Simulation summary

orthorhombic AlB5N3Sb3 [Amm2]
functional: OFR2
remark: doubtful
density of electronic states g(E) within roughly 0.4 eV on either side of the Fermi level: 0.243 states/eV per atom

orthorhombic In5AuSb6 [C222], cell parameters taken from In5GaSb6
functional: DFT (PBEsol)
density of electronic states g(E) within roughly 0.4 eV on either side of the Fermi level: 0.382 states/eV per atom

tetragonal Hf2TaVCr8 [P-4m2]
functional: AM05
density of electronic states g(E) within roughly 0.4 eV on either side of the Fermi level: 0.798 states/eV per atom

NaLaNiCuAs2 [P-6m2]
functional: DFT (r2SCAN)
density of electronic states g(E) within roughly 0.4 eV on either side of the Fermi level: 0.500 states/eV per atom